Computed values

Q: What does LAK give for Ba<sub>2</sub>HfZrO<sub>6</sub> (P4/mmm)?
A: The volume is 15.0 Å³/atom.

Q: What does PET-OMat-S (machine-learned potential) give for La<sub>2</sub>YScO<sub>6</sub> (P4/mmm) (P = 3 GPa)?
A: The volume is 14.5 Å³/atom.

Task: estimate the GFN1-xTB (tight binding) result for RuNi3Si8 (Cmmm).
Answer: volume 15.2 Å³/atom

Q: What does PET-MAD-S 1.6 (machine-learned potential) give for HgZnSe<sub>2</sub> (P3m1) ((0001) biaxial strain, ε = +2%)?
A: The volume is 26.8 Å³/atom.

Task: estimate the LDA result for In2Al3As5 (R3m) (+3% biaxial strain in the (0001) plane).
Answer: hole mass (harmonic mean over directions) 0.114 m_e, energy relative to the unstrained cell 18.28 meV/atom and mean in-plane stress, positive in tension 3.914 GPa

Task: estimate the MACE-MPA-0 (machine-learned potential) result for RbFeCl3 (P63/mmc) (+2% biaxial strain in the (0001) plane, other dimensions held).
Answer: energy relative to the unstrained cell 2.068 meV/atom and mean in-plane stress, positive in tension 0.555 GPa

Q: What does PBE give for beta′-CuZn (remark: without LO-TO splitting)?
A: The top optical phonon is 195 cm-1.

Q: What does PBE give for full-Heusler NbFe<sub>2</sub>Al?
A: The shear modulus (Hill average) is 127.9 GPa, the Young's modulus (Hill average) is 319.4 GPa, the elastic constant C11 is 385.7 GPa, the elastic constant C12 is 125.4 GPa and the elastic constant C44 is 126.4 GPa.

Q: What does GW (G₀W₀@PBE) give for GeSnO4 (P-4m2) (on the lattice of HfSnO4)?
A: The calculated smallest direct gap is 0.495 eV.

Task: estimate the r2SCAN+D4 result for rhombohedral Sb<sub>2</sub>Se<sub>3</sub> (R-3m).
Answer: calculated band gap 0.22 eV
When Sb2Se3 (Pnma) is measured, the band gap is 1.15 eV.

Task: estimate the r²SCAN result for LiInTe<sub>2</sub> (R3m).
Answer: hole mass (harmonic mean over directions) 0.416 m_e

Q: What does rev-vdW-DF2 give for SnZrWS<sub>6</sub> (P3m1)?
A: The volume is 20.9 Å³/atom.

Q: What does PBE+D3 give for beta-Si3N4 (P63/m) (+2.25% biaxial strain in the (11-20) plane)?
A: The mean electron mass is 0.50 m_e.
Experimentally, Si3N4 (amorphous) has an electron mass of 0.5 m_e (film, approximate value).

Task: estimate the r2SCAN+rVV10 result for W2Re2S3Te5 (Pm) (remark: doubtful: it includes the strain energy of another functional's geometry).
Answer: energy of formation -0.20 eV/atom

Task: estimate the PBE result for Tl<sub>3</sub>IrF<sub>6</sub> (Fm-3m).
Answer: density 7.648 g/cm³, mean distance to the nearest neighbour 2.337 Å, lattice constant a 9.277 Å and mean distance from the Ir site to its 6 nearest neighbours 2.024 Å

Q: What does LDA give for SnMoSe<sub>4</sub> (P2/m) (remark: doubtful: it includes the strain energy of another functional's geometry)?
A: The energy of formation is -0.32 eV/atom.

Q: What does PET-OMAD-S (machine-learned potential) give for InAlPSb (P3m1) ((11-20) biaxial strain, ε = +0.75%) (remark: without LO-TO splitting)?
A: The top optical phonon is 393 cm-1.

Task: estimate the PET-OMAD-S (machine-learned potential) result for Ba<sub>2</sub>LaTaO<sub>6</sub> (R-3) (P = 8 GPa).
Answer: volume 15.2 Å³/atom

Task: estimate the PBE0 result for K<sub>2</sub>TaNbO<sub>6</sub> (R3m).
Answer: calculated band gap 4.32 eV
In the lab, KTa0.5Nb0.5O3 (alloy) shows a band gap of 3.6 eV.

Task: estimate the PBE+U result for CsK<sub>2</sub>Co<sub>2</sub>F<sub>9</sub> (P6<sub>3</sub>/mmc).
Answer: volume 16.9 Å³/atom

Task: estimate the PBE result for Al<sub>6</sub>SiGe (P-6m2) (uniaxial [1-100] strain of +1.5%).
Answer: lattice constant a 5.742 Å, lattice constant c 4.756 Å, density 3.247 g/cm³, mean distance to the nearest neighbour 2.814 Å, shortest distance from Ge to its first shell of neighbours 2.825 Å and longest distance from Ge to its first shell of neighbours 2.917 Å

Task: estimate the PBEsol result for KEuHfNbO<sub>6</sub> (F-43m).
Answer: net moment 0.70 μB/atom

Q: What does GFN1-xTB (tight binding) give for NiSi<sub>2</sub> (Fm-3m) (+2.4% [001] uniaxial strain, lateral dimensions fixed)?
A: The energy relative to the unstrained cell is 2.286 meV/atom and the uniaxial stress, positive in tension is 1.880 GPa.

Q: What does LDA give for CoCu (Pm-3m) (lattice fixed to that of CoPd)?
A: The density of states within about 0.2 eV of the Fermi level is 1.233 states/eV per atom, the mean Fermi velocity is 2.597 10⁵ m/s, the spin polarisation near the Fermi level is -71.94 % and the largest spin moment on one atom is 1.566 μB.